intermetallic Ti₃Ni₂Zn₃ [P6̄2m, #189] by r2SCAN+rVV10 → density of states within about 0.2 eV of the Fermi energy 0.730 states/eV per atom
intermetallic LaSc₅Al₄ [P4/mmm, #123] by PET-OMat-S (machine-learned potential) → cell volume per atom 21.6 Å³/atom
intermetallic MoNi [P4/nmm, #129] by HISS → cell volume per atom 12.8 Å³/atom
As₃Ca₂N₈P [P1, #1] by PBEsol → cell volume per atom 13.2 Å³/atom
B₂NP [P4̄m2, #115], -3% (110) biaxial strain by r2SCAN (remark: without LO-TO splitting) → ω_max(Γ) 1030 cm⁻¹
calcium magnesium oxide (CaMg₃O₄) [Cmmm, #65] by r2SCAN → cell volume per atom 10.4 Å³/atom
calcium bismuth oxide (Ca₄Bi₂O) [I4/mmm, #139] by GW (G0W0 from r2SCAN) → calculated bandgap 2.02 eV
Be₃HgS₃Se [R3m, #160], uniaxial [112̄0] strain of -2% by PET-MAD-S 1.6+D3(BJ) (machine-learned potential) → strain energy per atom 2.468 meV per atom, σ (uniaxial, tension positive) -2.314 GPa
AlB3SbAs3 [Cm] by optB86b-vdW (remark: doubtful: it includes the strain energy of another functional's geometry) → ΔE_f 0.17 eV per atom
ordered Ge₀.₅Si₀.₅O₂ [Cmmm, #65] by r2SCAN → ΔE_f -2.37 eV per atom
Cd₃STe₃Zn [R3m, #160] by PBEsol → G_VRH 16.62 GPa, Young's modulus (Voigt–Reuss–Hill average) 44.55 GPa, elastic stiffness constant C11 72.11 GPa, elastic stiffness constant C12 33.77 GPa, elastic stiffness constant C13 31.36 GPa
intermetallic Ca₃Cd₂Al [P4/mmm, #123] by r2SCAN → density of states within about 0.2 eV of the Fermi energy 0.499 states/eV per atom, Drude ħω_p (rms average over x, y and z) 5.523 eV, Drude plasma frequency for light polarized in the basal plane 5.739 eV, intraband plasma frequency ω_p (E ∥ c) 5.064 eV, mean ρ_0 × λ over crystal directions 13.30 10⁻¹⁶ Ω m², (ρλ)_ab 12.07 10⁻¹⁶ Ω m²
rock salt burnt lime, uniaxial [110] strain of -1.6% by TPSSh → calculated E_g (direct) 5.045 eV [expt.: unstrained CaO (NaCl structure, Fm-3m): smallest direct gap = 6.88 eV (2 K, at X)]
intermetallic TiHfAu [P4/nmm, #129] by LDA → density of states within about 0.2 eV of the Fermi energy 1.020 states/eV per atom
intermetallic BaPd₂Al₃ [P6/mmm, #191] by BLYP (remark: doubtful: it relaxed to a cell whose proportions differ from the given one's by over 8%) → ΔE_f -0.68 eV per atom
As₃Ga₂In₂Sb [Amm2, #38] by HSE06 → G_VRH 33.40 GPa, Young's modulus (Voigt–Reuss–Hill average) 84.09 GPa, Hill-averaged Poisson ratio 0.259, estimated Vickers hardness (empirical correlation) 5.043 GPa, longitudinal sound velocity v_l (polycrystalline) 4.333 km s⁻¹, transverse elastic wave velocity in the polycrystal 2.472 km s⁻¹
iron monoboride [Cmcm, #63], +2.4% biaxial strain parallel to (001), zero out-of-plane strain by MACE-MPA-0 (machine-learned potential) (remark: without LO-TO splitting) → ω_max(Γ) 688 cm⁻¹
zinc cadmium gallium oxide (ZnCdGa₄O₈) [C2/m, #12], +3.6% shear deformation between [001] and [010] by HSE06 → calculated E_g (direct) 2.680 eV
intermetallic LuRu [Pm3̄m, #221] by PET-OMAD-S (machine-learned potential) → incompressibility 131 GPa
tantalum zirconium vanadium nitride (Ta₂Zr₂VN₅) [P6̄m2, #187], using the Ta₂Nb₂VN₅ cell parameters by r2SCAN → density of states within about 0.2 eV of the Fermi energy 0.361 states/eV per atom
intermetallic Hf₂MnPd [Fm3̄m, #225] by PET-OMat-S (machine-learned potential) → ΔE_f -0.39 eV per atom
CaPtN [P42/mmc] by HSE06 → density of states within about 0.2 eV of the Fermi energy 0.254 states/eV per atom
C₄Hf₂MoSi [P3m1, #156] by HSE06 (remark: without LO-TO splitting) → ω_max(Γ) 798 cm⁻¹
AsHSr [P2₁/m, #11] by PBEsol+SOC → incompressibility 37 GPa